Computed values

Crystal & Symmetry & System & Functional & Result \\
\hline
MgLu2SiO6 & I4/m & - & r2SCAN & lowest zone-centre optic mode frequency (negative when imaginary) -205.8 1/cm; mean electronic dielectric constant ε_∞ 4.003; polarization-averaged long-wavelength refractive index 2.001; birefringence (n_e − n_o) 0.098 \\
Mg3GaO & Pm-3m & - & vdW-DF2 & lowest zone-centre optic mode frequency (negative when imaginary) 142.0 1/cm \\
Ti6PdPt & Pm-3 & under biaxial strain of +2.25% in the (110) plane, other dimensions fixed & PET-OMat-S (machine-learned potential) & lowest zone-centre optic mode frequency (negative when imaginary) 111.9 1/cm \\
TiS & P-6m2 & - & MACE-MPA-0 (machine-learned potential) & lowest zone-centre optic mode frequency (negative when imaginary) 282.1 1/cm \\
Mg3Zn2Cu & Cmmm & lattice fixed to that of Mg3Au2Cu & PBEsol & lowest zone-centre optic mode frequency (negative when imaginary) 19.74 1/cm \\
HfPt2Te6 & R-3 & - & rev-vdW-DF2 & lowest zone-centre optic mode frequency (negative when imaginary) -54.21 1/cm \\
SrHfF6 & Fm-3m & - & PBEsol & lowest zone-centre optic mode frequency (negative when imaginary) 31.13 1/cm; mean electronic dielectric constant ε_∞ 1.882; polarization-averaged long-wavelength refractive index 1.372; birefringence (n_e − n_o) 0.000 \\
Rh5Zn & P4/mmm & - & PBEsol & lowest zone-centre optic mode frequency (negative when imaginary) 91.25 1/cm \\